First-principles data

Task: estimate the PBE0-D3(BJ)//ωB97X-D3(BJ) result for the gas-phase dissociative electron attachment e⁻ + CuCl(C2Me2) → Cu(C2Me2) + Cl⁻ (C2Me2: 2-butyne) (remark: not checked against measurements).
Answer: 0 K thermochemical threshold energy 1.48 eV

Task: estimate the PBE0-D3(BJ)//ωB97X-D3(BJ) result for the gas-phase dissociative electron attachment e⁻ + MoCpH2 → MoCpH⁻ + H (remark: not checked against measurements).
Answer: 0 K thermochemical threshold energy 1.84 eV

Task: estimate the B2GP-PLYP-D3(BJ)//ωB97X-D3(BJ) result for the gas-phase dissociative ionization e⁻ + SiH2(OtBu) → SiH(OtBu) + H⁺ + 2 e⁻ (remark: not checked against measurements).
Answer: 0 K thermochemical threshold energy 15.90 eV

Task: estimate the B2GP-PLYP-D3(BJ)//ωB97X-D3(BJ) result for the gas-phase ion-pair formation e⁻ + AsMe3 → AsMe2⁺ + CH3⁻ + e⁻ (remark: not checked against measurements).
Answer: 0 K thermochemical threshold energy 10.55 eV

Task: estimate the ωB97M-V//ωB97X-D3(BJ) result for the electron-induced loss of a singly charged hydrogen cation from gas-phase CH2NH2 leaving neutral NH2CH and 2 free electrons (parent molecule: aminomethyl radical) (remark: not checked against measurements).
Answer: 0 K thermochemical threshold energy 16.52 eV

Q: What does CCSD(T)//ωB97X-D3(BJ) give for dissociative electron attachment to gas-phase InClI2 yielding Cl⁻ and InI2 (remark: not checked against measurements)?
A: The 0 K thermochemical threshold energy is 0.09 eV.

Q: What does CCSD(T)//ωB97X-D3(BJ) give for the gas-phase dissociative ionization e⁻ + SnMe3(NH2) → SnMe2(NH2) + CH3⁺ + 2 e⁻ (remark: not checked against measurements)?
A: The 0 K thermochemical threshold energy is 12.71 eV.

Q: What does r²SCAN-D4//ωB97X-D3(BJ) give for dissociative electron attachment to gas-phase CHClI yielding Cl⁻ and CHI (remark: not checked against measurements; a ground state's spin is unsure)?
A: The 0 K thermochemical threshold energy is 0.42 eV.

Task: estimate the PBE0-D3(BJ)//ωB97X-D3(BJ) result for the electron-induced loss of a singly charged chlorine cation from gas-phase SiCl3I leaving neutral SiCl2I and 2 free electrons (remark: not checked against measurements).
Answer: 0 K thermochemical threshold energy 17.39 eV

Q: What does B2GP-PLYP-D3(BJ)//ωB97X-D3(BJ) give for the gas-phase dissociative ionization e⁻ + AlH(OMe) → AlH + OCH3⁺ (rearranged) + 2 e⁻ (remark: not checked against measurements)?
A: The 0 K thermochemical threshold energy is 10.67 eV.

Task: estimate the PBE0-D3(BJ)//ωB97X-D3(BJ) result for dissociative electron attachment to gas-phase B2Cl4 yielding Cl⁻ and BCl2BCl (parent molecule: diboron tetrachloride) (remark: not checked against measurements).
Answer: 0 K thermochemical threshold energy 1.12 eV

Q: What does r²SCAN-D4//ωB97X-D3(BJ) give for the gas-phase ion-pair formation e⁻ + Si(O)H → SiH⁺ + O⁻ + e⁻ (remark: not checked against measurements)?
A: The 0 K thermochemical threshold energy is 12.94 eV.

Q: What does B2GP-PLYP-D3(BJ)//ωB97X-D3(BJ) give for the gas-phase dissociative ionization e⁻ + SnCl2(OMe2) → SnCl(OMe2)⁺ + Cl + 2 e⁻ (remark: not checked against measurements)?
A: The 0 K thermochemical threshold energy is 10.08 eV.

Q: What does B2GP-PLYP-D3(BJ)//ωB97X-D3(BJ) give for the gas-phase dissociative electron attachment e⁻ + NbF4(NHMe) → NbF4⁻ + NHMe (remark: not checked against measurements)?
A: The 0 K thermochemical threshold energy is 1.83 eV.

Q: What does CCSD(T)//ωB97X-D3(BJ) give for the gas-phase dissociative electron attachment e⁻ + ZrCl2(OMe) → ZrCl2⁻ + OCH3 (remark: not checked against measurements)?
A: The 0 K thermochemical threshold energy is 3.82 eV.

Task: estimate the B2GP-PLYP-D3(BJ)//ωB97X-D3(BJ) result for the gas-phase ion-pair formation e⁻ + Ga(C5Me5)Me2 → Ga(C5Me5)Me⁺ + CH3⁻ + e⁻ (remark: not checked against measurements).
Answer: 0 K thermochemical threshold energy 7.87 eV

Q: What does CCSD(T)//ωB97X-D3(BJ) give for dissociative electron attachment to gas-phase WO2H yielding H⁻ and WO2 (remark: not checked against measurements; some of this molecule's thresholds have a large triples correction)?
A: The 0 K thermochemical threshold energy is 2.52 eV.

Q: What does ωB97M-V//ωB97X-D3(BJ) give for the gas-phase dissociative ionization e⁻ + AlMe(NHtBu) → Al(NHtBu)⁺ + CH3 + 2 e⁻ (remark: not checked against measurements)?
A: The 0 K thermochemical threshold energy is 9.41 eV.

Q: What does r²SCAN-D4//ωB97X-D3(BJ) give for the gas-phase ion-pair formation e⁻ + Nb(NtBu)H2 → NbH2⁻ + NtBu⁺ (rearranged) + e⁻ (remark: not checked against measurements; the double hybrid and the other functionals disagree)?
A: The 0 K thermochemical threshold energy is 10.34 eV.

Task: estimate the r²SCAN-D4//ωB97X-D3(BJ) result for the gas-phase dissociative electron attachment e⁻ + CoMe(CO) → CoMe⁻ + CO (remark: not checked against measurements; a ground state's spin is unsure).
Answer: 0 K thermochemical threshold energy 1.19 eV

Task: estimate the r²SCAN-D4//ωB97X-D3(BJ) result for the electron-induced loss of a singly charged iodine cation from gas-phase ReI4 leaving neutral ReI3 and 2 free electrons (remark: not checked against measurements; includes a large, rough spin-orbit shift).
Answer: 0 K thermochemical threshold energy 12.72 eV

Task: estimate the ωB97M-V//ωB97X-D3(BJ) result for the electron-induced loss of a singly charged fluorine cation from gas-phase CF3COOH leaving neutral CF2C(O)OH and 2 free electrons (parent molecule: trifluoroacetic acid).
Answer: 0 K thermochemical threshold energy 22.44 eV

Task: estimate the r²SCAN-D4//ωB97X-D3(BJ) result for the gas-phase dissociative electron attachment e⁻ + SeH(OMe) → SeH⁻ + OCH3 (remark: not checked against measurements).
Answer: 0 K thermochemical threshold energy -0.16 eV

Q: What does CCSD(T)//ωB97X-D3(BJ) give for the gas-phase ion-pair formation e⁻ + BMe2(OMe) → BMe(OMe)⁺ + CH3⁻ + e⁻ (remark: not checked against measurements)?
A: The 0 K thermochemical threshold energy is 10.02 eV.

Task: estimate the CCSD(T)//ωB97X-D3(BJ) result for dissociative electron attachment to gas-phase TaHF yielding F⁻ and TaH (remark: not checked against measurements; includes a large, rough spin-orbit shift; a ground state's spin is unsure).
Answer: 0 K thermochemical threshold energy 2.95 eV

Q: What does PBE0-D3(BJ)//ωB97X-D3(BJ) give for the gas-phase dissociative ionization e⁻ + B(vinyl)Cl2 → B(vinyl)Cl + Cl⁺ + 2 e⁻ (remark: not checked against measurements)?
A: The 0 K thermochemical threshold energy is 18.12 eV.

Task: estimate the PBE0-D3(BJ)//ωB97X-D3(BJ) result for the gas-phase dissociative ionization e⁻ + ZnMe2(NH3) → ZnMe(NH3)⁺ + CH3 + 2 e⁻ (remark: not checked against measurements).
Answer: 0 K thermochemical threshold energy 8.05 eV

Task: estimate the B2GP-PLYP-D3(BJ)//ωB97X-D3(BJ) result for the gas-phase ion-pair formation e⁻ + Ru(allyl)I(CO)3 → Ru(allyl)(CO)3⁺ + I⁻ + e⁻ (remark: not checked against measurements).
Answer: 0 K thermochemical threshold energy 6.49 eV

Q: What does ωB97M-V//ωB97X-D3(BJ) give for the electron-induced loss of a singly charged chlorine cation from gas-phase Si2Cl6 leaving neutral Si(SiCl3)Cl2 and 2 free electrons (remark: not checked against measurements)?
A: The 0 K thermochemical threshold energy is 17.63 eV.

Q: What does PBE0-D3(BJ)//ωB97X-D3(BJ) give for the gas-phase dissociative ionization e⁻ + CF3CH2CF3 → CF3CH2⁺ (rearranged) + CF3 + 2 e⁻ (parent molecule: 1,1,1,3,3,3-hexafluoropropane)?
A: The 0 K thermochemical threshold energy is 12.94 eV.

Task: estimate the CCSD(T)//ωB97X-D3(BJ) result for the gas-phase electron-impact dissociative ionization MnOBr2 + e⁻ → MnOBr⁺ (rearranged) + Br + 2e⁻ (remark: not checked against measurements; some of this molecule's thresholds have a large triples correction; spin-contaminated).
Answer: 0 K thermochemical threshold energy 11.85 eV

Task: estimate the PBE0-D3(BJ)//ωB97X-D3(BJ) result for the gas-phase dissociative electron attachment e⁻ + In(O2CH) → In⁻ + O2CH (remark: not checked against measurements; an atom's spin-orbit lowering may be too small).
Answer: 0 K thermochemical threshold energy 3.92 eV